DFT results

According to r2SCAN+rVV10, InYSe2(0001) surface (R-3m, #166) has an ionization potential of 4.47 eV.

According to r2SCAN meta-GGA, Sn4Li (P-6m2, #187) has a volume of 25.1 Å³ per atom.